DFT results

tetragonal Pd2Ag2Zn in I4/mmm was studied in DFT-PBEsol, where its density of states within about 0.4 eV of the Fermi level equals 0.266 states/eV per atom, its shear modulus (Hill average) equals 48.59 GPa, its Young's modulus (Hill average) equals 131.4 GPa, its Poisson's ratio (Hill average) equals 0.352, its longitudinal speed of sound in a polycrystal equals 4.414 km/s and its transverse speed of sound in a polycrystal equals 2.110 km/s.

Neutral O in an interstitial position (O(i)) in cubic Ti2Rh6B in Fm-3m (calculated in a cell of 36 atoms) was studied in optPBE-vdW, where its density of states within about 0.4 eV of the Fermi level equals 0.598 states/eV per atom.

Within r2SCAN+SOC, tetragonal LiNi2P2 in I4/mmm is found to have a density of states within about 0.4 eV of the Fermi level of 0.491 states/eV per atom.

monoclinic Ta2W2MoRu5 in P2/m was studied in WC, where its density of states within about 0.4 eV of the Fermi level equals 0.672 states/eV per atom.

The neutral Ba vacancy (V(Ba)) in orthorhombic BaMg5Ga2 in Immm (calculated in a cell of 32 atoms) was studied in SCAN, where its density of states within about 0.4 eV of the Fermi level equals 0.420 states/eV per atom.

Neutral Sr on the Zr site (Sr(Zr)) in cubic Sr2ZrAlO6 in Fm-3m (calculated in a cell of 40 atoms) was studied in DFT (r2SCAN), where its density of states within about 0.4 eV of the Fermi level equals 0.632 states/eV per atom.

Substitutional Na on the Ca site (Na(Ca)) in rhombohedral CaPtAl2 in R3m (1 in every 8 substituted) was studied in hybrid DFT (HSE06) (remark: doubtful), where its density of states within about 0.4 eV of the Fermi level equals 0.312 states/eV per atom.

Within DFT (r2SCAN), substitutional Al on the Pt site (Al(Pt)) (next to 8 Co and 4 Pt) in tetragonal Fe3Co2Pt7Ni2 in P4/mmm (14.3% Al-doped) is found to have a density of states within about 0.4 eV of the Fermi level of 0.803 states/eV per atom, a spin polarisation near the Fermi level of -59.41 %, a net spin moment of the cell of 16.28 μB and a largest spin moment on one atom of 3.308 μB.

Within DFT (LDA), substitutional Pb on the In site (Pb(In)) (11-fold site) in hexagonal BaAu4In6 in P-6m2 (1 in every 18 substituted) (remark: doubtful) is found to have a density of states within about 0.4 eV of the Fermi level of 0.394 states/eV per atom.

orthorhombic Ni6Cu5Al in Immm was studied in SOGGA, where its density of states within about 0.4 eV of the Fermi level equals 1.126 states/eV per atom.

Within DFT-PBEsol, substitutional Nb on the Ti site (Nb(Ti)) (next to 1 Rh, 1 Ta and 9 Ti) in triclinic Ti8Ta2Rh in P-1 (1 in every 24 substituted) is found to have a density of states within about 0.4 eV of the Fermi level of 1.390 states/eV per atom.

Pd substituting for Co in WMoRu5Co in Amm2 (1 in 4) was studied in BEEF-vdW, where its density of states within about 0.4 eV of the Fermi level equals 0.878 states/eV per atom.

Within DFT-PBEsol, La2Zn5Al3 in C222 is found to have a density of states within about 0.4 eV of the Fermi level of 0.436 states/eV per atom.

monoclinic CuAuAg3 in C2/c was studied in vdW-DF-C09 (remark: doubtful: the k-mesh, or the interpolation on it, may be too coarse), where its density of states within about 0.4 eV of the Fermi level equals 0.265 states/eV per atom.

Within DFT (r2SCAN), a neutral Zn-on-Mg antisite (next to 8 Ba and 6 Mg) in Ba4Mg3Zn in P4/mmm (32-atom cell) is found to have a density of states within about 0.4 eV of the Fermi level of 0.896 states/eV per atom.

Cr3Si-type Mo3Al was studied in DFT (LDA), where its density of states within about 0.4 eV of the Fermi level equals 0.428 states/eV per atom.

Within r2SCAN+SOC, TaW3SSe7 in P3m1 is found to have a density of states within about 0.4 eV of the Fermi level of 0.193 states/eV per atom.

Within hybrid DFT (HSE06), the neutral W vacancy (V(W)) in trigonal CoNiW2P4 in P-3m1 (calculated in a cell of 32 atoms) is found to have a density of states within about 0.4 eV of the Fermi level of 0.213 states/eV per atom.

monoclinic TaNbAs2Se2 in C2/c was studied in DFT (LDA), where its density of states within about 0.4 eV of the Fermi level equals 0.601 states/eV per atom.

Within DFT-PBEsol, rhombohedral CoRu3GeSi3 in R3 is found to have a density of states within about 0.4 eV of the Fermi level of 0.589 states/eV per atom, a spin polarisation near the Fermi level of 3.75 % and a largest spin moment on one atom of 0.434 μB.

Ta substituting for Ti (next to 1 Pd and 13 Ti) in Ti4Pd in I4/mmm (1 in 20) was studied in HSE03, where its density of states within about 0.4 eV of the Fermi level equals 0.908 states/eV per atom.

Substitutional Sr on the Ti site (Sr(Ti)) in B2 TiRu in Pm-3m (1 in every 16 substituted) was studied in BEEF-vdW, where its density of states within about 0.4 eV of the Fermi level equals 0.348 states/eV per atom.

tetragonal MoMnNi14 in P4/mmm was studied in BEEF-vdW, where its density of states within about 0.4 eV of the Fermi level equals 1.429 states/eV per atom, its spin polarisation near the Fermi level equals -27.79 % and its largest spin moment on one atom equals 3.284 μB.

orthorhombic Sr3Zn6Ga3Pb2Ge in Fmm2 was studied in DFT (LDA), where its density of states within about 0.4 eV of the Fermi level equals 0.274 states/eV per atom.